DFT-r2SCAN gives an O atom (bonded to 2 In and 1 Zn; 3.47 Å from the defect) at interstitial H (charge +1; as a hydroxyl; nearest metals Ga at 2.4 Å, Ga at 2.5 Å, In at 2.7 Å, Ga at 2.8 Å and In at 3.5 Å) in InGaZnO4 (amorphous, low density, 5.53 g/cm³) (remark: not checked against measurements; a learned potential made the glass; without the cell's charged background, about 0.2 eV higher per unit of positive charge; with the core hole its sign may differ) an initial-state O 1s core-level shift (CLS) from the mean O binding energy in the defect-free film of -0.01 eV and a defect-induced initial-state shift in the O 1s binding energy of the same atom of 0.13 eV.
DFT-r2SCAN predicts that an O atom (bonded to 3 In and 1 Zn; 3.59 Å from the defect) at an O vacancy (charge +2; the missing O was bonded to 3 In and 1 Zn; nearest metals In at 2.3 Å, In at 2.3 Å, Zn at 2.6 Å, In at 2.6 Å and In at 3.7 Å) in amorphous In-Ga-Zn oxide (In:Ga:Zn = 5:1:3) (remark: not checked against measurements; a learned potential made the glass; without the cell's charged background, about 0.2 eV higher per unit of positive charge; with the core hole its sign may differ) has an initial-state O 1s core-level shift (CLS) from the mean O binding energy in the defect-free film of 0.08 eV and a defect-induced initial-state shift in the O 1s binding energy of the same atom of 0.10 eV.
DFT-r2SCAN predicts that an O atom (neighbours Ga at 1.85 Å (which has 4 O), Ga at 1.88 Å (5 O), Zn at 2.02 Å (4 O)) in amorphous Ga-Zn-O with Ga:Zn = 5:1 (no defects, quench #1) (remark: not checked against measurements; a learned potential made the glass) has an initial-state O 1s core-level shift (CLS) from the mean O binding energy in the defect-free film of -0.08 eV.
DFT-r2SCAN predicts that an O atom (bonded to 1 In and 2 Ga; 3.25 Å from the defect) at an O vacancy holding one H (charge -1; as H on metal; the missing O was bonded to 2 In and 1 Ga; nearest metals Ga at 1.5 Å, In at 1.7 Å, In at 2.3 Å, Ga at 3.8 Å and In at 3.9 Å) in amorphous In-Ga-Zn-O (In:Ga:Zn = 2:1:1) (remark: not checked against measurements; a learned potential made the glass; metals trap two of the electrons, and in HSE06 such forms are almost never as stable as charge +1; without the cell's charged background, about 0.2 eV higher per unit of positive charge; with the core hole its sign may differ) has an initial-state O 1s core-level shift (CLS) from the mean O binding energy in the defect-free film of -0.44 eV and a defect-induced initial-state shift in the O 1s binding energy of the same atom of -0.11 eV.
DFT-r2SCAN gives an O atom (bonded to 3 In and 1 Ga; 3.99 Å from the defect) at interstitial H (charge +1; as a hydroxyl; nearest metals In at 2.6 Å, In at 2.8 Å, In at 2.9 Å, In at 3.0 Å and Ga at 3.1 Å) in amorphous In-Ga-Zn-O (In:Ga:Zn = 2:2:1) (remark: not checked against measurements; a learned potential made the glass; without the cell's charged background, about 0.2 eV higher per unit of positive charge; with the core hole its sign may differ) an initial-state O 1s core-level shift (CLS) from the mean O binding energy in the defect-free film of 0.10 eV and a defect-induced initial-state shift in the O 1s binding energy of the same atom of 0.26 eV.
DFT-r2SCAN predicts that an O atom (bonded to 3 In and 1 Ga; 2.66 Å from the defect) at an O vacancy (charge 0; the missing O was bonded to 2 In and 2 Ga; nearest metals In at 2.1 Å, In at 2.1 Å, Ga at 2.1 Å, Ga at 2.4 Å and In at 3.5 Å) in amorphous In-Ga-Zn oxide (In:Ga:Zn = 3:2:1) (remark: not checked against measurements; a learned potential made the glass; with the core hole its sign may differ) has an initial-state O 1s core-level shift (CLS) from the mean O binding energy in the defect-free film of 0.21 eV and a defect-induced initial-state shift in the O 1s binding energy of the same atom of 0.17 eV.
DFT-r2SCAN predicts that an O atom (bonded to 1 In and 2 Ga; 3.48 Å from the defect) at an O vacancy holding one H (charge -1; as H on metal; the missing O was bonded to 3 Ga; nearest metals Ga at 1.9 Å, Ga at 2.0 Å, Ga at 2.6 Å, Ga at 3.2 Å and Ga at 3.4 Å) in amorphous In-Ga-O with In:Ga = 1:5 (remark: not checked against measurements; a learned potential made the glass; metals trap two of the electrons, and in HSE06 such forms are almost never as stable as charge +1; without the cell's charged background, about 0.2 eV higher per unit of positive charge; with the core hole its sign may differ) has an initial-state O 1s core-level shift (CLS) from the mean O binding energy in the defect-free film of 0.03 eV and a defect-induced initial-state shift in the O 1s binding energy of the same atom of -0.55 eV.
DFT-r2SCAN gives an O atom (bonded to 4 In; to 3 In without the defect; 2.80 Å from the defect) at interstitial H (charge -1; as a hydroxyl; nearest metals Ga at 2.4 Å, In at 2.5 Å, Ga at 2.6 Å, In at 2.6 Å and In at 2.7 Å) in amorphous In-Ga-O with In:Ga = 2:1 (remark: not checked against measurements; a learned potential made the glass; metals trap two of the electrons, and in HSE06 such forms are almost never as stable as charge +1; without the cell's charged background, about 0.2 eV higher per unit of positive charge; with the core hole its sign may differ) an initial-state O 1s core-level shift (CLS) from the mean O binding energy in the defect-free film of 0.66 eV and a defect-induced initial-state shift in the O 1s binding energy of the same atom of 0.35 eV.